Sr2IrH5 (space group I4mm), +3.6% uniaxial strain along [001], other dimensions held by mBEEF -> energy relative to the unstrained cell 4.764 meV/atom, uniaxial stress, positive in tension 3.237 GPa
ZnBiI (zinc bismuth iodide) (space group Cmcm, no. 63), under uniaxial strain of +1.6% in the [001] direction by rVV10 -> energy relative to the unstrained cell 0.861 meV/atom, uniaxial stress, positive in tension 0.466 GPa
W-Mn-Pt compound WMn2Pt (space group P4/mmm, no. 123), under uniaxial strain of -0.8% in the [110] direction by PET-OMat-S (machine-learned potential) -> energy relative to the unstrained cell 0.133 meV/atom, uniaxial stress, positive in tension -0.253 GPa
InGaAlN3 (space group Cm), +1.6% biaxial strain in the (010) plane by GGA-PBEsol -> energy relative to the unstrained cell 6.641 meV/atom, mean in-plane stress, positive in tension 5.709 GPa
SrTe (space group P63/mmc), -1.2% uniaxial strain along [11-20] by PET-MAD-S 1.6 (machine-learned potential) -> energy relative to the unstrained cell 0.752 meV/atom, uniaxial stress, positive in tension -0.524 GPa
polar orthorhombic HfO2 (space group Pca2_1, no. 29), under uniaxial strain of -1% in the [010] direction by GGA-PBEsol -> energy relative to the unstrained cell 1.179 meV/atom, uniaxial stress, positive in tension -3.235 GPa
delafossite AgInO2 (space group R-3m, no. 166), +1.6% equibiaxial strain in (11-20), other strain components zero by PET-OMAD-S (machine-learned potential) -> energy relative to the unstrained cell 7.199 meV/atom, mean in-plane stress, positive in tension 4.711 GPa
MgCdS2 (space group P-4m2), -1.2% biaxial strain in the (001) plane by BLYP -> energy relative to the unstrained cell 1.390 meV/atom, mean in-plane stress, positive in tension -0.658 GPa
LiCa2AgBr6 (lithium calcium silver bromide) (space group R3, no. 146), under uniaxial strain of +3% in the [1-100] direction by PET-OMat-S (machine-learned potential) -> energy relative to the unstrained cell 1.618 meV/atom, uniaxial stress, positive in tension 0.573 GPa
δ-Al3Ni2 (space group P-3m1, no. 164), under uniaxial strain of -2% in the [11-20] direction by MEAM (force field) -> energy relative to the unstrained cell 2.880 meV/atom, uniaxial stress, positive in tension -3.304 GPa
palladinite (PdO), under uniaxial strain of +1% in the [001] direction by r²SCAN0 -> energy relative to the unstrained cell 1.174 meV/atom, uniaxial stress, positive in tension 2.818 GPa
GaAs (gallium arsenide), +0.75% [110]/[001] shear strain by GGA-PBEsol -> energy relative to the unstrained cell 0.225 meV/atom, shear stress 0.411 GPa
BaSrTe2 (barium strontium telluride) (space group P4/mmm, no. 123), under uniaxial strain of +2% in the [001] direction by r2SCAN meta-GGA -> energy relative to the unstrained cell 3.383 meV/atom, uniaxial stress, positive in tension 1.313 GPa
Cd3Hg2S4Te (space group Imm2), -3% biaxial strain in the (100) plane by GGA-PBEsol (remark: doubtful: it relaxed to a cell whose proportions differ from the given one's by over 8%) -> energy relative to the unstrained cell 11.87 meV/atom, mean in-plane stress, positive in tension -2.369 GPa
Pt3Au2 (space group P-3m1), +3% biaxial strain in the (11-20) plane by EAM (force field) -> energy relative to the unstrained cell 23.13 meV/atom, mean in-plane stress, positive in tension 7.567 GPa
Zn4SSe3 (space group P3m1, no. 156), biaxially strained by -0.5% in the (0001) plane by r2SCAN meta-GGA -> energy relative to the unstrained cell 0.478 meV/atom, mean in-plane stress, positive in tension -0.705 GPa
CuAlS2 (copper aluminum sulfide) (space group P6_3/mmc, no. 194), under uniaxial strain of +1.2% in the [11-20] direction by GGA-PBEsol -> energy relative to the unstrained cell 0.736 meV/atom, uniaxial stress, positive in tension 1.147 GPa
Ru-Cu-Zn-Cd compound Ru2Cu2Zn3Cd (space group Fmmm, no. 69), +2% equibiaxial strain in (001), other strain components zero by SevenNet-0 (machine-learned potential) -> energy relative to the unstrained cell 10.18 meV/atom, mean in-plane stress, positive in tension 5.378 GPa
herzenbergite (SnS), under uniaxial strain of -1.5% in the [010] direction by r2SCAN meta-GGA -> energy relative to the unstrained cell 0.852 meV/atom, uniaxial stress, positive in tension -0.702 GPa
coesite (SiO2), biaxially strained by +0.5% in the (010) plane by non-SCC DFTB (tight binding) -> energy relative to the unstrained cell 0.423 meV/atom, mean in-plane stress, positive in tension 1.235 GPa
Ga3P2As (space group P3m1, no. 156), +3% equibiaxial strain in (0001), other strain components zero by GFN1-xTB (tight binding) -> energy relative to the unstrained cell 18.78 meV/atom, mean in-plane stress, positive in tension 4.059 GPa
Ruddlesden-Popper Ba2SnO4 (space group I4/mmm, no. 139), under uniaxial strain of +1% in the [110] direction by r2SCAN meta-GGA -> energy relative to the unstrained cell 0.815 meV/atom, uniaxial stress, positive in tension 1.575 GPa
BeZnSTe (space group R3m, no. 160), ε = +1.6% along [0001], all other strain components zero by DFT-LDA -> energy relative to the unstrained cell 2.302 meV/atom, uniaxial stress, positive in tension 2.338 GPa
Cu2Ga2STe3 (space group C2, no. 5), biaxially strained by +1% in the (001) plane by r²SCAN+SOC -> energy relative to the unstrained cell 1.521 meV/atom, mean in-plane stress, positive in tension 0.967 GPa